First-principles data

crystal & symmetry & theory & result \\
\hline
tetragonal ZnHg$_3$Se$_4$ & I-42m, #121 & r²SCAN+rVV10 & imaginary dielectric function ε$_2$ (interband only) at 0.5 eV 3.3; imaginary dielectric function ε$_2$ (interband only) at 0.75 eV 3.1; imaginary dielectric function ε$_2$ (interband only) at 1 eV 3.0; imaginary dielectric function ε$_2$ (interband only) at 1.25 eV 3.1; imaginary dielectric function ε$_2$ (interband only) at 1.5 eV 3.2; imaginary dielectric function ε$_2$ (interband only) at 2 eV 4.0 \\
monoclinic IrNi$_2$CoLa$_8$ & P2/m, #10 & DFT (r2SCAN) & imaginary dielectric function ε$_2$ (interband only) at 0.5 eV 48; imaginary dielectric function ε$_2$ (interband only) at 0.75 eV 42; imaginary dielectric function ε$_2$ (interband only) at 1 eV 38; imaginary dielectric function ε$_2$ (interband only) at 1.25 eV 31; imaginary dielectric function ε$_2$ (interband only) at 1.5 eV 24; imaginary dielectric function ε$_2$ (interband only) at 2 eV 17 \\
orthorhombic Zn$_3$Co$_5$ & Cmmm, #65 & DFT (r2SCAN) & imaginary dielectric function ε$_2$ (interband only) at 3 eV 10; imaginary dielectric function ε$_2$ (interband only) at 5 eV 7.6 \\
CaMg3Ga4 & P4/mmm & DFT (r2SCAN) & imaginary dielectric function ε$_2$ (interband only) at 3 eV 12; imaginary dielectric function ε$_2$ (interband only) at 5 eV 3.8 \\
monoclinic Sc$_4$GeSeS$_2$ & P2/m, #10 & DFT (r2SCAN) & imaginary dielectric function ε$_2$ (interband only) at 3 eV 7.2; imaginary dielectric function ε$_2$ (interband only) at 5 eV 7.2 \\
tetragonal Al$_5$Ti$_2$Hf & I4/mmm, #139 & DFT (r2SCAN) & imaginary dielectric function ε$_2$ (interband only) at 3 eV 17; imaginary dielectric function ε$_2$ (interband only) at 5 eV 12 \\
BaSrFe2O6 & P4/mmm & r²SCAN+U & imaginary dielectric function ε$_2$ (interband only) at 0.5 eV 5.3; imaginary dielectric function ε$_2$ (interband only) at 0.75 eV 6.4; imaginary dielectric function ε$_2$ (interband only) at 1 eV 8.2; imaginary dielectric function ε$_2$ (interband only) at 1.25 eV 5.7; imaginary dielectric function ε$_2$ (interband only) at 1.5 eV 4.0; imaginary dielectric function ε$_2$ (interband only) at 2 eV 5.0 \\
cubic AgLaSrGe & F-43m, #216 & DFT (r2SCAN) & imaginary dielectric function ε$_2$ (interband only) at 3 eV 7.3; imaginary dielectric function ε$_2$ (interband only) at 5 eV 4.6 \\